DFT results

formula	symmetry	case	theory	m_e* [m_0]
LiHg2InSe2S2	P-4	2 + 2 superlattice	AM05	0.12
AsMgP	I212121	1 + 1 superlattice	PBEsol	0.17